Computed values

According to r2SCAN+rVV10, Ga2Al4Sb3As3 (P-4m2) has a volume per atom of 25.6 Å³/atom.